Calculated properties

Calculations on rhombohedral Nb$_{2}$Ru$_{3}$Si$_{2}$ [R3m, no. 160] with r2SCAN + spin-orbit coupling (remark: The undoped crystal's own electrons and holes change the coefficient by 10 μV/K or more up to 10¹⁸ per cm³ at 300 K, up to 10²⁰ at 600 K and up to 10²⁰ at 900 K, and the second set's often at heavier doping and lower temperature too. Those values, of which some even have their sign reversed, hang on the gap, and on giving electrons and holes the same relaxation time. HSE06 gives these bands a gap of 0.65 eV) yield a 300 K conductivity-to-relaxation-time ratio (undoped) of 0.042 ×10¹⁸ per Ω m s, a 600 K conductivity-to-relaxation-time ratio (undoped) of 1.0 ×10¹⁸ per Ω m s and a 900 K conductivity-to-relaxation-time ratio (undoped) of 4.0 ×10¹⁸ per Ω m s. Calculations on kesterite-type Cu$_{2}$MgSnSe$_{4}$ with r2SCAN + spin-orbit coupling (remark: The undoped crystal's own electrons and holes change the coefficient by 10 μV/K or more up to 10¹⁸ per cm³ at 300 K, up to 10¹⁹ at 600 K and up to 10²⁰ at 900 K, and the second set's often at heavier doping and lower temperature too. Those values, of which some even have their sign reversed, hang on the gap, and on giving electrons and holes the same relaxation time. r2SCAN usually makes a gap too narrow. HSE06 gives these bands a gap of 0.93 eV) yield a σ$_{aa}$/τ at zero doping and T = 300 K of 0.015 ×10¹⁸ per Ω m s, a σ$_{aa}$/τ at zero doping and T = 600 K of 0.38 ×10¹⁸ per Ω m s, a σ$_{aa}$/τ at zero doping and T = 900 K of 1.4 ×10¹⁸ per Ω m s, a conductivity-to-relaxation-time ratio (undoped, c direction, 300 K) of 0.014 ×10¹⁸ per Ω m s, a conductivity-to-relaxation-time ratio (undoped, c direction, 600 K) of 0.36 ×10¹⁸ per Ω m s and a conductivity-to-relaxation-time ratio (undoped, c direction, 900 K) of 1.2 ×10¹⁸ per Ω m s. With r2SCAN + spin-orbit coupling, we obtain for rutile SnO2 [P42/mnm] a 900 K conductivity-to-relaxation-time ratio (undoped) of 9e-05 ×10¹⁸ per Ω m s. With HSE06 + spin-orbit coupling, we obtain for monoclinic SrCaGaGeN [P2$_{1}$/m, no. 11] an undoped conductivity-to-relaxation-time ratio in the third most conductive principal direction at room temperature of 6.2e-05 ×10¹⁸ per Ω m s, an undoped conductivity-to-relaxation-time ratio in the third most conductive principal direction at 600 K of 0.019 ×10¹⁸ per Ω m s and an undoped conductivity-to-relaxation-time ratio in the third most conductive principal direction at 900 K of 0.15 ×10¹⁸ per Ω m s. Calculations on orthorhombic NaAuO$_{2}$ [Cmcm, no. 63] with r2SCAN + spin-orbit coupling yield a 900 K conductivity-to-relaxation-time ratio (undoped) of 0.0012 ×10¹⁸ per Ω m s. Calculations on klockmannite CuSe [P6$_{3}$/mmc, no. 194] with r2SCAN + spin-orbit coupling (remark: The undoped crystal's own electrons and holes change the coefficient by 10 μV/K or more up to 10²¹ per cm³ at 300 K, up to 10²¹ at 600 K and up to 10²¹ at 900 K, and the second set's often at heavier doping and lower temperature too. Those values hang on the overlap, and on giving electrons and holes the same relaxation time. r2SCAN can close a real gap) yield a σ$_{aa}$/τ at zero doping and T = 300 K of 300 ×10¹⁸ per Ω m s, a σ$_{aa}$/τ at zero doping and T = 600 K of 300 ×10¹⁸ per Ω m s, a σ$_{aa}$/τ at zero doping and T = 900 K of 300 ×10¹⁸ per Ω m s, a conductivity-to-relaxation-time ratio (undoped, c direction, 300 K) of 40 ×10¹⁸ per Ω m s, a conductivity-to-relaxation-time ratio (undoped, c direction, 600 K) of 40 ×10¹⁸ per Ω m s and a conductivity-to-relaxation-time ratio (undoped, c direction, 900 K) of 41 ×10¹⁸ per Ω m s. With r2SCAN + spin-orbit coupling, we obtain for orthorhombic BaHgS$_{2}$ [Pmc2$_{1}$, no. 26] a σ$_{aa}$/τ at zero doping and T = 900 K of 0.0016 ×10¹⁸ per Ω m s, an intrinsic b-axis conductivity per unit relaxation time (σ$_{b}$/τ) at T = 900 K of 0.00041 ×10¹⁸ per Ω m s and a conductivity-to-relaxation-time ratio (undoped, c direction, 900 K) of 0.00064 ×10¹⁸ per Ω m s. Calculations on monoclinic Ta$_{2}$PdSe$_{2}$S$_{4}$ [C2/m, no. 12] with r2SCAN + spin-orbit coupling (remark: The undoped crystal's own electrons and holes change the coefficient by 10 μV/K or more up to 10²⁰ per cm³ at 300 K, up to 10²⁰ at 600 K and up to 10²¹ at 900 K, and the second set's often at heavier doping and lower temperature too. Those values, of which some even have their sign reversed, hang on the overlap, and on giving electrons and holes the same relaxation time. r2SCAN can close a real gap. HSE06 gives these bands no gap) yield an undoped conductivity-to-relaxation-time ratio in the third most conductive principal direction at room temperature of 2.2 ×10¹⁸ per Ω m s, an undoped conductivity-to-relaxation-time ratio in the third most conductive principal direction at 600 K of 2.2 ×10¹⁸ per Ω m s and an undoped conductivity-to-relaxation-time ratio in the third most conductive principal direction at 900 K of 2.3 ×10¹⁸ per Ω m s. With r2SCAN + spin-orbit coupling, we obtain for rhombohedral Bi$_{3}$In$_{3}$S$_{8}$ [R$\bar{3}$m, no. 166] (remark: The undoped crystal's own electrons and holes change the coefficient by 10 μV/K or more up to 10²¹ per cm³ at 300 K, up to 10²¹ at 600 K and up to 10²¹ at 900 K, and the second set's often at heavier doping and lower temperature too. Those values, of which some even have their sign reversed, hang on the overlap, and on giving electrons and holes the same relaxation time. r2SCAN can close a real gap. HSE06 gives these bands no gap) a σ$_{aa}$/τ at zero doping and T = 300 K of 180 ×10¹⁸ per Ω m s, a σ$_{aa}$/τ at zero doping and T = 600 K of 180 ×10¹⁸ per Ω m s, a σ$_{aa}$/τ at zero doping and T = 900 K of 180 ×10¹⁸ per Ω m s, a conductivity-to-relaxation-time ratio (undoped, c direction, 300 K) of 110 ×10¹⁸ per Ω m s, a conductivity-to-relaxation-time ratio (undoped, c direction, 600 K) of 100 ×10¹⁸ per Ω m s and a conductivity-to-relaxation-time ratio (undoped, c direction, 900 K) of 100 ×10¹⁸ per Ω m s. With r2SCAN + spin-orbit coupling, we obtain for monoclinic BiSb$_{7}$Te$_{12}$ [C2/m, no. 12] (remark: The undoped crystal's own electrons and holes change the coefficient by 10 μV/K or more up to 10¹⁸ per cm³ at 300 K, up to 10¹⁹ at 600 K and up to 10²⁰ at 900 K, and the second set's often at heavier doping and lower temperature too. Those values hang on the gap, and on giving electrons and holes the same relaxation time. r2SCAN usually makes a gap too narrow. In the DFT code and without spin-orbit coupling, HSE06 gives these bands a gap of 0.48 eV) a 300 K conductivity-to-relaxation-time ratio (undoped) of 0.23 ×10¹⁸ per Ω m s, a 600 K conductivity-to-relaxation-time ratio (undoped) of 2.3 ×10¹⁸ per Ω m s and a 900 K conductivity-to-relaxation-time ratio (undoped) of 6.0 ×10¹⁸ per Ω m s. Calculations on WTe2 [P-6m2] with r2SCAN + spin-orbit coupling (remark: The undoped crystal's own electrons and holes change the coefficient by 10 μV/K or more up to 10¹⁹ per cm³ at 900 K, and the second set's often at heavier doping and lower temperature too. Those values hang on the gap, and on giving electrons and holes the same relaxation time. r2SCAN usually makes a gap too narrow. HSE06 gives these bands a gap of 0.97 eV) yield a σ$_{aa}$/τ at zero doping and T = 600 K of 0.0066 ×10¹⁸ per Ω m s and a σ$_{aa}$/τ at zero doping and T = 900 K of 0.16 ×10¹⁸ per Ω m s. With r2SCAN + spin-orbit coupling, we obtain for monoclinic La$_{2}$N$_{2}$Se [C2/c, no. 15] (remark: The undoped crystal's own electrons and holes change the coefficient by 10 μV/K or more up to 10¹⁹ per cm³ at 900 K, and the second set's often at heavier doping and lower temperature too. Those values hang on the gap, and on giving electrons and holes the same relaxation time. r2SCAN usually makes a gap too narrow. HSE06 gives these bands a gap of 1.28 eV) a 600 K conductivity-to-relaxation-time ratio (undoped) of 0.0023 ×10¹⁸ per Ω m s and a 900 K conductivity-to-relaxation-time ratio (undoped) of 0.075 ×10¹⁸ per Ω m s. With r2SCAN + spin-orbit coupling, we obtain for monoclinic ZnInGaTe$_{2}$Se$_{2}$ [C2, no. 5] a 600 K conductivity-to-relaxation-time ratio (undoped) of 2.5e-05 ×10¹⁸ per Ω m s and a 900 K conductivity-to-relaxation-time ratio (undoped) of 0.0026 ×10¹⁸ per Ω m s. Calculations on rhombohedral Bi$_{2}$ZnPdO$_{6}$ [R3, no. 146] with HSE06 + spin-orbit coupling yield a σ$_{aa}$/τ at zero doping and T = 900 K of 0.00031 ×10¹⁸ per Ω m s and a conductivity-to-relaxation-time ratio (undoped, c direction, 900 K) of 0.00037 ×10¹⁸ per Ω m s. Calculations on monoclinic YBiO$_{4}$ [C2/c, no. 15] with r2SCAN + spin-orbit coupling (remark: The undoped crystal's own electrons and holes change the coefficient by 10 μV/K or more up to 10¹⁸ per cm³ at 900 K, and the second set's often at heavier doping and lower temperature too. Those values hang on the gap, and on giving electrons and holes the same relaxation time. r2SCAN usually makes a gap too narrow. HSE06 gives these bands a gap of 2.27 eV) yield a 900 K conductivity-to-relaxation-time ratio (undoped) of 0.0043 ×10¹⁸ per Ω m s. With HSE06 + spin-orbit coupling, we obtain for monoclinic AuGeAs [C2, no. 5] a 300 K conductivity-to-relaxation-time ratio (undoped) of 0.00030 ×10¹⁸ per Ω m s, a 600 K conductivity-to-relaxation-time ratio (undoped) of 0.086 ×10¹⁸ per Ω m s and a 900 K conductivity-to-relaxation-time ratio (undoped) of 0.82 ×10¹⁸ per Ω m s.